Simulation summary

According to r2SCAN+rVV10 with HSE06 band edges, the kesterite Cu2ZnGeTe4 (001)/orthorhombic MoO3 (100) heterojunction has a VBO (Cu2ZnGeTe4 − MoO3) of 2.94 eV and a CBO (Cu2ZnGeTe4 − MoO3) of 0.13 eV.